Calculated properties

Compound; Space group; Theory; Calculated E_gap [eV]
CaV4O6; Cmcm; r²SCAN; 0.1
ZnB4O7; Cmcm; HSE; 7.7
MgZnSnO4; P4_122, No. 91; G0W0 with spin-orbit coupling; 4.7
ZnC4O4N6H10Cl2; P2_1/c, No. 14; an optimally tuned hybrid with spin-orbit coupling; 8.7